At the MS2 level, F4Ge (I4/mmm, #139) (at 2 GPa) shows a hole mass (harmonic mean over directions) of 2.550 m_e.
At the CHGNet 0.3.0 (machine-learned potential) level, Ga2InN4Sc (P3m1, #156) (-0.5% uniaxial strain along [0001]) shows an energy relative to the unstrained cell of 0.194 meV/atom and a uniaxial stress, positive in tension of -0.872 GPa.
At the GGA-PBEsol level, PTa (P-6m2, #187) shows a formation energy of -1.01 eV/atom.
According to MACE-MPA-0 (machine-learned potential), Hf3NbO8 (P2/m, #10) (+3% uniaxial strain along [010]) has an energy relative to the unstrained cell of 9.139 meV/atom and a uniaxial stress, positive in tension of 7.748 GPa.
In experiments on HgTe (F-43m), the hole mass is 0.42 m_e. At the GGA-PBE level, HgTe (P3221) shows a hole mass (harmonic mean over directions) of 0.634 m_e.
At the LDA level, Cd3PSb (Cmme, #67) (on the lattice of Cd3PAs) shows a density of states within about 0.2 eV of the Fermi level of 0.255 states/eV per atom.
According to r²SCAN, HfSe4Zr (R-3m, #166) has a density of 7.275 g/cm³, a mean distance to the nearest neighbour of 2.668 Å, a lattice constant a of 4.994 Å, a lattice constant c of 18.56 Å and a mean distance from the Se site to its 4 nearest neighbours of 2.853 Å.
Experimentally, AlSb (F-43m) has a bulk modulus of 58.17 GPa. According to GGA-PBE, cubic AlSb has a bulk modulus of 50 GPa.